[r²SCAN] NiIrBa2O6 (space group Fm-3m), +3% biaxial strain parallel to (001), zero out-of-plane strain (remark: doubtful: two programs disagree under PBEsol): elastic strain energy = 21.13 meV per atom, mean in-plane stress σ∥ (positive = tensile) = 7.965 GPa